With GGA-PBE, we obtain for Ni4SiGe3 (Pm) (+2% uniaxial strain along [010]) a density of states N(E) averaged over approximately EF ± 0.2 eV of 0.290 states/eV per atom and an axial stress under uniaxial loading (tensile positive) of 1.484 GPa.

Calculations on Ru₂IrNi₂Al₅ (P4mm, tetragonal) ((001)-plane biaxial strain: +2.25%) with GGA-PBEsol yield a density of states N(E) averaged over approximately EF ± 0.2 eV of 0.464 states/eV per atom, a total energy per atom referenced to zero strain of 13.90 meV/atom and a mean biaxial stress (tension positive) of 7.752 GPa.

With r²SCAN, we obtain for CsCl-type NiAl a density of states N(E) averaged over approximately EF ± 0.2 eV of 0.401 states/eV per atom and a mean Fermi velocity ⟨vF⟩ of 7.313 10⁵ m/s.

With PBE+D3(BJ), we obtain for SnHfS₂Te₂ (Pm, monoclinic) a density of states N(E) averaged over approximately EF ± 0.2 eV of 0.274 states/eV per atom.

With RPBE, we obtain for TiTaC2 (R-3m) a density of states N(E) averaged over approximately EF ± 0.2 eV of 0.293 states/eV per atom and a mean Fermi velocity ⟨vF⟩ of 6.860 10⁵ m/s.

With PW91, we obtain for CsCl-type CoSi (Pm3̄m, cubic) a density of states N(E) averaged over approximately EF ± 0.2 eV of 0.815 states/eV per atom, an electron spin polarization in an energy window around EF of -57.39 % and a maximum site-projected spin moment of 0.624 μB.

With r²SCAN, we obtain for Co₃Ni (Pm3̄m, cubic) a density of states N(E) averaged over approximately EF ± 0.2 eV of 0.768 states/eV per atom, a mean Fermi velocity ⟨vF⟩ of 3.665 10⁵ m/s, an electron spin polarization in an energy window around EF of -68.91 % and a maximum site-projected spin moment of 1.907 μB.

Calculations on 1T-NbSe2 (P-3m1) (-3% biaxial strain in the (0001) plane) with rev-vdW-DF2 yield a density of states N(E) averaged over approximately EF ± 0.2 eV of 0.544 states/eV per atom, a mean Fermi velocity ⟨vF⟩ of 5.253 10⁵ m/s, a total energy per atom referenced to zero strain of 19.88 meV/atom and a mean biaxial stress (tension positive) of -5.191 GPa.

With GGA-PBEsol, we obtain for Fe₂Pt₃Ni₃ (P4mm, tetragonal) (uniaxially strained by +2% along [001], zero transverse strain) a density of states N(E) averaged over approximately EF ± 0.2 eV of 0.852 states/eV per atom, an electron spin polarization in an energy window around EF of -55.24 %, a maximum site-projected spin moment of 3.093 μB and a total energy per atom referenced to zero strain of 3.873 meV/atom.

Calculations on FePt₂Ni (Pmmm, orthorhombic) (uniaxial strain ε = -1.2% along [001]) with GGA-PBEsol yield a density of states N(E) averaged over approximately EF ± 0.2 eV of 1.088 states/eV per atom, a mean Fermi velocity ⟨vF⟩ of 3.126 10⁵ m/s, an electron spin polarization in an energy window around EF of -27.33 %, a maximum site-projected spin moment of 2.916 μB, a total energy per atom referenced to zero strain of 1.915 meV/atom and an axial stress under uniaxial loading (tensile positive) of -3.874 GPa.

Calculations on NiAs-type VS (P6₃/mmc, hexagonal) with r²SCAN yield a density of states N(E) averaged over approximately EF ± 0.2 eV of 0.742 states/eV per atom and a mean Fermi velocity ⟨vF⟩ of 3.461 10⁵ m/s.

Calculations on Ni₂Au₂CdGe (P6̄m2, hexagonal) with r²SCAN yield a density of states N(E) averaged over approximately EF ± 0.2 eV of 0.574 states/eV per atom.

With GGA-PBE, we obtain for TaNb₃P₄ (Cmmm, orthorhombic) a density of states N(E) averaged over approximately EF ± 0.2 eV of 0.736 states/eV per atom.

Measurements on unstrained CoPd (phase not stated) find an ordered moment of 1.97 μB (for Co, neutron diffraction). With GGA-PBEsol, we obtain for CoPd (P6̄m2, hexagonal) (uniaxial strain ε = +1.2% along [112̄0]) a density of states N(E) averaged over approximately EF ± 0.2 eV of 1.036 states/eV per atom, a mean Fermi velocity ⟨vF⟩ of 3.284 10⁵ m/s, an electron spin polarization in an energy window around EF of -73.63 %, a maximum site-projected spin moment of 1.916 μB, a total energy per atom referenced to zero strain of 1.283 meV/atom and an axial stress under uniaxial loading (tensile positive) of 2.687 GPa.

With GGA-PBEsol, we obtain for TiWSe5 (I4mm) (on the lattice of HfWSe5) a density of states N(E) averaged over approximately EF ± 0.2 eV of 0.667 states/eV per atom.

With LDA, we obtain for SrPbTi₂S₆ (P4/mmm, tetragonal) (external pressure of 2 GPa) a density of states N(E) averaged over approximately EF ± 0.2 eV of 0.299 states/eV per atom.

With LDA, we obtain for a two-dimensional (2D) nanosheet of TiSe₂ (biaxial in-plane strain ε = +3%) a density of states N(E) averaged over approximately EF ± 0.2 eV of 0.254 states/eV per atom, a total energy per atom referenced to zero strain of 14.01 meV/atom and a mean normal membrane stress (tension positive) of 2.125 N/m.

Calculations on a two-dimensional (2D) nanosheet of TaWS₄ with r²SCAN yield a density of states N(E) averaged over approximately EF ± 0.2 eV of 0.371 states/eV per atom.

Calculations on Fe2RhPt3Ni2 (Cmmm) with WC yield a density of states N(E) averaged over approximately EF ± 0.2 eV of 0.815 states/eV per atom, an electron spin polarization in an energy window around EF of -26.63 % and a maximum site-projected spin moment of 3.076 μB.

Calculations on Zr₂Nb₄C₃ (P3̄m1, trigonal) with r²SCAN yield a density of states N(E) averaged over approximately EF ± 0.2 eV of 0.493 states/eV per atom.

With GGA-PBEsol, we obtain for LaRu2Ge2 (I4/mmm) (-1% biaxial strain in the (110) plane) a density of states N(E) averaged over approximately EF ± 0.2 eV of 0.459 states/eV per atom, a total energy per atom referenced to zero strain of 3.068 meV/atom and a mean biaxial stress (tension positive) of -2.716 GPa.

Calculations on RuCoSi₄ (P4/mmm, tetragonal) with PW91 yield a density of states N(E) averaged over approximately EF ± 0.2 eV of 0.449 states/eV per atom.

With WC, we obtain for TaCoAl₂ (P4/mmm, tetragonal) a density of states N(E) averaged over approximately EF ± 0.2 eV of 0.690 states/eV per atom and a mean Fermi velocity ⟨vF⟩ of 3.652 10⁵ m/s.

With r2SCAN+rVV10, we obtain for Sr2RhO4 (I4/mmm) a density of states N(E) averaged over approximately EF ± 0.2 eV of 0.297 states/eV per atom, an electron spin polarization in an energy window around EF of -86.23 % and a maximum site-projected spin moment of 0.703 μB.